amorphous In-Ga-Zn-O (In:Ga:Zn = 2:1:1), O atom (bonded to 2 In and 1 Ga; 2.78 Å from the defect) at interstitial H (charge -1; as a hydroxyl; nearest metals In at 2.8 Å, In at 2.8 Å, In at 2.9 Å, In at 3.0 Å and In at 3.1 Å); DFT-r2SCAN (remark: not checked against measurements; a learned potential made the glass; it may ionize in a larger cell; metals trap two of the electrons, and in HSE06 such forms are almost never as stable as charge +1; includes a lasting rearrangement of the glass; without the cell's charged background, about 0.2 eV higher per unit of positive charge; with the core hole its sign may differ); initial-state O 1s binding-energy shift (relative to its element's mean in the defect-free film) 0.27 eV; initial-state O 1s binding-energy shift (relative to the same atom without the defect) -0.17 eV
HI* + Cl* -> HCl* + I* step on the Ru(0001) slab; RPBE//rev-vdW-DF2 (remark: not checked against measurements); reaction energy (each species adsorbed separately) -0.45 eV
BH3* + Cl* → BH2* + HCl* on Rh(111) (4.0 Cl/nm² precoverage), 1.01 nm² cell; rev-vdW-DF2 (remark: not checked against measurements; an adsorbed state may be short-lived); reaction energy (each species adsorbed separately) 0.99 eV
bare NiSi(010), in the setting Pnma, whose b is the shortest axis versus amorphous SiO2 with 4.1 OH per nm², initial uptake of tricarbonyl(trimethylenemethane)ruthenium after the inhibitor aniline (100 Pa; a layer with a one-molecule gap in each cell wherever it stays), precursor at 10 Pa; transition-state theory on optB88-vdW//r²SCAN+rVV10 (no better than guessing on published processes) (remark: r2SCAN+rVV10 missed its lab check on sticking probabilities; first steps on ideal surfaces, not a film's selectivity; one patch of a glass that a learned potential made; the reference surface relaxed to a lower form; the slab has a lower form; this approach missed its lab check on selectivity; uptake on NiSi(010) is rough); log10 of the uptake rate on NiSi(010) over that on SiO2 (150 °C) -1.5
gaseous IrOCl, name: chlorooxoiridium; ωB97M-V//ωB97X-D3(BJ); change in the cation's energy on relaxing from the neutral's geometry -0.09 eV
gas-phase dissociative ionization e⁻ + Ru(MeCp)(NH2) → Ru(NH2) + MeCp⁺ + 2 e⁻; B2GP-PLYP-D3(BJ)//ωB97X-D3(BJ) (remark: not checked against measurements; a ground state's spin is unsure); thermochemical threshold energy at 0 K 12.72 eV
interstitial Co solute atom in hydrogenated amorphous silicon carbonitride SiCN:H (39% H), charge 0, mean over cells; DFT-r2SCAN (remark: the glass is a bond-switching model); Bader charge of Co (at the start of migration) 0.45 e; net spin moment (at the start of migration) 1.5 μB; distance from Co to its nearest atom (at the start of migration) 1.70 Å; strain energy of the glass (at the start of migration) 3.43 eV
rutile GeO2 [P42/mnm], H_i, in the lowest form on its migration path; DFT-PBEsol (remark: not checked against measurements); lowest principal value of the elastic dipole (positive if it expands the crystal) (charge +1, Fermi level at the valence band top) -2.1 eV; middle principal value of the elastic dipole (positive if it expands the crystal) (charge +1, Fermi level at the valence band top) 3.8 eV; highest principal value of the elastic dipole (positive if it expands the crystal) (charge +1, Fermi level at the valence band top) 10.4 eV
MoO2(NH2)* → MoO2* + NH2* on the Mo/N-terminated β-Mo2N(001) surface; RPBE//rev-vdW-DF2; activation barrier from the adsorbed reactant 0.70 eV
am-InGaZnO4, Zn atom (bonded to 4 O; to 5 O without the defect; 3.73 Å from the defect) at interstitial H (charge -1; as H on metal; nearest metals Zn at 1.7 Å, In at 1.8 Å, Zn at 2.8 Å, In at 2.8 Å and Ga at 2.9 Å); HSE06 on r²SCAN geometries (remark: such values missed their lab check; a learned potential made the glass; usually not the lowest form at this charge; the sign means little, as η is near 1); quadrupole coupling C_Q of ⁶⁷Zn -29.9 MHz
reaction Mo(PhEt)* → Mo(cyclo[C(CHCH3)CHCHCHCHCH])* + H* on Mo(321), PhEt: ethylbenzene; optB88-vdW//rev-vdW-DF2 (remark: this method puts whole depositions too far uphill); reaction energy (each species adsorbed separately) -0.69 eV
gas-phase reaction Si(NMe2)3(O2CH) → Si(NMe2)3 + O2CH; r²SCAN-D4//PBE0-D3(BJ) (remark: not checked against measurements); bond dissociation enthalpy at 298 K 472.6 kJ/mol
amorphous In-Zn oxide (In:Zn = 1:1), 13 O atoms (those within 4 Å of the defect) at an O vacancy (charge 0; the missing O was bonded to 1 In and 3 Zn; nearest metals Zn at 1.4 Å, Zn at 1.8 Å, Zn at 1.9 Å, In at 2.3 Å and Zn at 3.0 Å); DFT-r2SCAN (remark: not checked against measurements; a learned potential made the glass); mean initial-state O 1s binding-energy shift (relative to the same atoms without the defect) 0.07 eV
tungsten substituted on the hafnium site at the 180° domain wall on (010) in ferroelectric Pca2_1 Hf0.5Zr0.5O2, with the tetragonal pattern kept and the polar layers in register, cations ordered in planes that alternate along c, charge +2, defect at (0, 0, 0) of the non-polar parent's cell, one defect per 53 Å² of wall, wall moving with oxygen staying in its cation tetrahedron; HSE06 on r²SCAN+rVV10 geometries (remark: not checked against measurements); barrier for the same area of wall without the defect 0.145 eV
monoclinic ZrO2 [P21/c], F_O, charge 0, spin 1/2, on the O site with 3 Zr at a mean 2.09 Å, about C1 symmetry, nucleus: Zr with 6 O at 2.09 to 2.29 Å and 1 F at 2.22 Å, with the most spin; PBEsol on HSE06 geometries (remark: not checked against measurements); quadrupole coupling eQVzz/h of ⁹¹Zr -23.3 MHz
pristine tungsten (110) substrate, N atom (bonded to 2 C and Hf, and to W of the surface; one of 3 alike) of intact adsorbed HfCp(NMe2)3, coverage 0.88 per nm²; r²SCAN ΔSCF on r²SCAN+rVV10 geometries (remark: not checked against measurements); core-level N 1s binding-energy shift (relative to N bonded to 2 C and Hf in gaseous HfCp(NMe2)3, after adding the adsorbate-free surface's work function) 1.10 eV; initial-state part of the N 1s shift (relative to N bonded to 2 C and Hf in gaseous HfCp(NMe2)3, after adding the adsorbate-free surface's work function) 3.28 eV; final-state (screening) part of the N 1s shift (relative to N bonded to 2 C and Hf in gaseous HfCp(NMe2)3, after adding the adsorbate-free surface's work function) -2.18 eV
cluster of 5 Cu atoms on the bare TiC(100) surface, lowest heaped or upright form; r²SCAN+rVV10; shortest Cu-Cu distance within the cluster 2.39 Å; shortest distance to a surface C atom 1.90 Å; net Bader charge on the cluster 0.28 e; net Hirshfeld spin moment on the cluster 0.6 μB; adhesion energy against the free cluster frozen in this shape (positive if bound) 8.02 eV
wurtzite AlN [P63mc], Bi on Al's site, neutral, 1e20 defects/cm³; r²SCAN + T-matrix and Boltzmann transport (remark: this method missed its lab check); mean phonon-defect scattering rate from the force-constant change alone (2 THz) 1.9 ns⁻¹; mean phonon-defect scattering rate from the force-constant change alone (3 THz) 17 ns⁻¹; mean phonon-defect scattering rate from the force-constant change alone (4 THz) 190 ns⁻¹; mean phonon-defect scattering rate from the force-constant change alone (6 THz) 150 ns⁻¹; mean phonon-defect scattering rate from the force-constant change alone (8 THz) 110 ns⁻¹; mean phonon-defect scattering rate from the force-constant change alone (12 THz) 53 ns⁻¹
the reaction Ir(EtCp)(cod)(g) + 15 HCOOH(g) → Ir(s) + 30 CO(g) + 51/2 H2(g), cod: 1,5-cyclooctadiene; ωB97M-V with measured sublimation enthalpies (remark: this method missed its lab check); reaction enthalpy at 298 K 24.47 eV
4H-SiC [P63mc], V_Si–F_i center, 4H polytype, charge 0, spin 3/2, on the hexagonal site of Si, about Cs symmetry, nucleus: C with 4 Si at 1.87 to 1.89 Å, 2.87 Å from the atom with the most spin, mean of 3 alike; r²SCAN on HSE06 geometries (remark: a state with opposed spins is lower; not HSE06's ground state); net spin on the atom (in its Voronoi cell) 0.037 electrons
bare Si(001)-(2×1) surface with rebonded SB steps, reaction H2O(g) → OH* + H* (dissociative adsorption) at two neighbouring rebonded atoms at a step's foot (bare Si and bare Si), 4.73 nm² cell; transition-state theory on HSE06-D3(BJ)//r²SCAN+rVV10 (remark: r2SCAN+rVV10 missed its lab check on barriers; the steps were kept buckled, though a level form with spins is lower in some methods); log10 of the rate constant of crossing the barrier in s⁻¹ (from the adsorbed state, 400 °C) 12.0; log10 of the rate constant of crossing the barrier in s⁻¹ (from the adsorbed state, 600 °C) 12.1; log10 of the rate constant of crossing the barrier in s⁻¹ (from the adsorbed state, 800 °C) 12.2; log10 of the rate constant of crossing the barrier in s⁻¹ (from the adsorbed state, 1000 °C) 12.3
L12 Pt3Ag [Pm-3m], r2SCAN structure; DFT-HSE06; ballistic conductance per area (across the (001) plane) 1.03 ×10¹⁵ S/m²; ballistic conductance per area (across the (110) plane) 1.03 ×10¹⁵ S/m²; ballistic conductance per area (across the (111) plane) 1.01 ×10¹⁵ S/m²
the gas-phase dissociative ionization e⁻ + InF3(C2H4) → InF3⁺ + C2H4 + 2 e⁻; ωB97M-V//ωB97X-D3(BJ) (remark: not checked against measurements); thermochemical threshold energy at 0 K 13.71 eV
gaseous SnMe3F, name: fluorotrimethyltin; r²SCAN-D4//ωB97X-D3(BJ) (remark: not checked against measurements; the ion is at best metastable; a dipole-bound anion wouldn't show in this basis); adiabatic electron affinity -0.08 eV